HfBr3 in P63/mcm | rev-vdW-DF2 (remark: has imaginary modes; open d shells are described poorly without a U) | relative energy of a competing P-1 phase (this structure = 0): 0.029 eV per atom